Q: What does PET-MAD-S 1.6 (machine-learned potential) give for MgHgZn3Te5 in Imm2 (remark: without LO-TO splitting)?
A: The top zone-centre optical mode is 293 cm-1.

Task: estimate the SevenNet-0 (machine-learned potential) result for Ga4GeSe3 in P2/c (remark: without LO-TO splitting).
Answer: top zone-centre optical mode 174 cm-1

Task: estimate the PBEsol result for La2Rh4GaAl3 in P-4m2 (remark: without LO-TO splitting).
Answer: top zone-centre optical mode 344 cm-1

Q: What does PET-OMat-S (machine-learned potential) give for ZnNi2Mo in P4/mmm (remark: without LO-TO splitting)?
A: The top zone-centre optical mode is 252 cm-1.

Task: estimate the PBEsol result for PbIr7 in Fm-3m (remark: without LO-TO splitting).
Answer: top zone-centre optical mode 212 cm-1

Q: What does PBEsol give for MoCoSi in F-43m (remark: without LO-TO splitting)?
A: The top zone-centre optical mode is 330 cm-1.

Task: estimate the PET-MAD-S 1.6 (machine-learned potential) result for AgCaTeF in P4/nmm (remark: without LO-TO splitting).
Answer: top zone-centre optical mode 268 cm-1

Q: What does PET-MAD-S 1.6 (machine-learned potential) give for In6ZnBa in P4/mmm (remark: without LO-TO splitting)?
A: The top zone-centre optical mode is 179 cm-1.

Q: What does PET-OMat-S (machine-learned potential) give for Nb3Ag in Pm-3n (remark: without LO-TO splitting)?
A: The top zone-centre optical mode is 244 cm-1.

Q: What does HISS give for IrNaRbF6 in P312 (remark: without LO-TO splitting)?
A: The top zone-centre optical mode is 637 cm-1.

Q: What does PET-OMat-S (machine-learned potential) give for MgMnPbF6 in P312 (remark: without LO-TO splitting)?
A: The top zone-centre optical mode is 411 cm-1.

Task: estimate the MACE-MPA-0 (machine-learned potential) result for AlAu6Zr in P4/mmm (remark: without LO-TO splitting).
Answer: top zone-centre optical mode 175 cm-1